| Compound | Space group | Case | Theory | Result | experiment |
|---|---|---|---|---|---|
| NbBO4 | I41/amd | - | HSE06 hybrid DFT | computed Eg 4.24 eV | - |
| LiFe3Ni12 | P4/mmm | - | r2SCAN meta-GGA | D_calc 8.47 g/cc; energy above the convex hull of competing phases 12 meV atom⁻¹; atomisation energy per atom 4.55 eV/atom; DOS at EF 0.51 per eV per atom | - |
| CaLa2S4 | I-42d | (112) surface | r2SCAN meta-GGA | surface formation energy 0.70 J m-2 | - |
| ThFe4B | P6/mmm | - | r2SCAN meta-GGA | r2SCAN saturation magnetization μ_0M_s 0.00 T | - |
| DyGaO3 (dysprosium orthogallate) | Pnma | - | r²SCAN+U | shear modulus 95 GPa; Young's modulus 248 GPa | - |
| Cu2CoO4 | Fd-3m | - | r²SCAN+U | shear modulus 66 GPa; Young's modulus 177 GPa | - |
| 2H-silver aluminium oxide | - | - | HSE06 hybrid DFT | computed Eg 2.88 eV | AgAlO2 (β, cristobalite type): band gap 2.95 eV |
| YCoNi | Imma | - | PBEsol+DMFT at 600 K with a fixed double counting | smaller of the magnetic-ion shares of the valence and conduction band edge states in DMFT, taken as 0 when no gap exists or a wide band sets it 0.00 %; site-averaged persistent magnetic moment μ_Co in DMFT 0.48 μ_B | - |